DFT results

| Crystal | Symmetry | System | Method | Result |
|---|---|---|---|---|
| MnGaGe | P4/nmm, tetragonal | (001) face, d_slab = 5.9 Å | PBE | average nearest-neighbour interatomic distance 2.639 Å; distance between the top and bottom atomic planes of the slab 3.964 Å; closest atom–atom distance 2.561 Å |
| TaCoSb | F-43m | (110) surface, 8.4 Å film | PBE | average nearest-neighbour interatomic distance 2.482 Å; distance between the top and bottom atomic planes of the slab 6.843 Å; closest atom–atom distance 2.393 Å |
| beta-Sn3N4 | - | (0001) face, d_slab = 6.9 Å | PBE | average nearest-neighbour interatomic distance 2.011 Å; distance between the top and bottom atomic planes of the slab 5.963 Å; closest atom–atom distance 1.974 Å |
| ordered Sn0.5Si0.5O2 | Pmn21, orthorhombic | (100) face, d_slab = 8.9 Å | PBEsol | average nearest-neighbour interatomic distance 1.813 Å; distance between the top and bottom atomic planes of the slab 8.243 Å; closest atom–atom distance 1.643 Å |
| Sc2Pb | - | (10-10) film, about 9 Å thick, with Hf for the outermost Sc | PBE | average nearest-neighbour interatomic distance 2.942 Å; separation of the outermost nuclei along the surface normal 7.781 Å; first-neighbor distance from a substitutional site to the film's host atoms 2.906 Å |
| ordered Hf0.5Zr0.5O2 | Pc, monoclinic | (010) face, d_slab = 5.0 Å | r2SCAN | average nearest-neighbour interatomic distance 2.001 Å; distance between the top and bottom atomic planes of the slab 4.194 Å; closest atom–atom distance 1.951 Å |
| MgSiN2 | - | (110) film, about 10 Å thick (on the ordered crystal's own axes), with Hg for the outermost Mg | PBEsol | average nearest-neighbour interatomic distance 1.789 Å; separation of the outermost nuclei along the surface normal 8.989 Å; first-neighbor distance from a substitutional site to the film's host atoms 2.032 Å |
| Co | Fm-3m, cubic | (001) face, d_slab = 10.4 Å | PBEsol | average nearest-neighbour interatomic distance 2.414 Å; distance between the top and bottom atomic planes of the slab 8.560 Å; closest atom–atom distance 2.402 Å |
| RuPdGe2 | P21, monoclinic | (100) face, d_slab = 9.8 Å | PBE | average nearest-neighbour interatomic distance 2.528 Å; distance between the top and bottom atomic planes of the slab 8.043 Å; closest atom–atom distance 2.500 Å |
| Ti2MoAl | Fm-3m, cubic | (110) face, d_slab = 4.4 Å | PBEsol | average nearest-neighbour interatomic distance 2.578 Å; distance between the top and bottom atomic planes of the slab 2.304 Å; closest atom–atom distance 2.543 Å |
| Si2CGe | R3m, rhombohedral | (11-20) face, d_slab = 7.0 Å | PBEsol | average nearest-neighbour interatomic distance 1.996 Å; distance between the top and bottom atomic planes of the slab 6.509 Å; closest atom–atom distance 1.817 Å |
| CuVOTe | P4/nmm, tetragonal | (100) face, d_slab = 7.2 Å | PBEsol | average nearest-neighbour interatomic distance 2.169 Å; distance between the top and bottom atomic planes of the slab 5.662 Å; closest atom–atom distance 1.899 Å |
| rutile SnO2 | P42/mnm | (001) surface, 6.4 Å film | PBEsol | average nearest-neighbour interatomic distance 1.988 Å; distance between the top and bottom atomic planes of the slab 5.123 Å; closest atom–atom distance 1.970 Å |
| CoCuSi2 | Pmn21, orthorhombic | (010) face, d_slab = 10.4 Å | PBE | average nearest-neighbour interatomic distance 2.311 Å; distance between the top and bottom atomic planes of the slab 9.237 Å; closest atom–atom distance 2.248 Å |
| Ga3PAsSb | Imm2 | (100) surface, 4.0 Å film | LDA | average nearest-neighbour interatomic distance 2.359 Å; distance between the top and bottom atomic planes of the slab 4.232 Å; closest atom–atom distance 2.259 Å |
| AgAl3 | - | thin film exposing the (11-20) face, ~10 Å thick, outermost Ag replaced by Hg | PBEsol | average nearest-neighbour interatomic distance 2.737 Å; separation of the outermost nuclei along the surface normal 9.107 Å; first-neighbor distance from a substitutional site to the film's host atoms 2.753 Å |
| ordered GaSe0.5S0.5 | P3m1, trigonal | free-standing 2D crystal, 1 ML | PBE+D3(BJ) | average nearest-neighbour interatomic distance 2.411 Å; separation of the outermost nuclei along the surface normal 4.726 Å; unit-cell parameter a 3.680 Å |
| MnCoS2 | P-3m1 | (10-10) surface, 5.7 Å film | PBEsol | average nearest-neighbour interatomic distance 2.223 Å; distance between the top and bottom atomic planes of the slab 4.542 Å; closest atom–atom distance 2.185 Å |
| zinc-blende GaP | - | (110) face, d_slab = 9.7 Å | PBE | average nearest-neighbour interatomic distance 2.362 Å; distance between the top and bottom atomic planes of the slab 8.192 Å; closest atom–atom distance 2.341 Å |
| SnGeSeTe | P4mm | (110) surface, 11.8 Å film | PBEsol | average nearest-neighbour interatomic distance 2.671 Å; distance between the top and bottom atomic planes of the slab 8.993 Å; closest atom–atom distance 2.540 Å |
| Al5As2Sb3 | I-4m2 | (100) surface, 6.3 Å film | PBEsol | average nearest-neighbour interatomic distance 2.548 Å; distance between the top and bottom atomic planes of the slab 4.891 Å; closest atom–atom distance 2.458 Å |
| CsTlClI | P4mm, tetragonal | (110) face, d_slab = 7.0 Å | PBE | average nearest-neighbour interatomic distance 3.149 Å; distance between the top and bottom atomic planes of the slab 3.541 Å; closest atom–atom distance 2.922 Å |
| TiGe2 | - | thin film exposing the (010) face, ~11 Å thick, outermost Ge replaced by Si | PBEsol | average nearest-neighbour interatomic distance 2.586 Å; separation of the outermost nuclei along the surface normal 9.448 Å; first-neighbor distance from a substitutional site to the film's host atoms 2.581 Å |
| Ta2O5 | Pmmn, orthorhombic | (010) face, d_slab = 13.0 Å | PBEsol | average nearest-neighbour interatomic distance 1.924 Å; distance between the top and bottom atomic planes of the slab 10.99 Å; closest atom–atom distance 1.880 Å |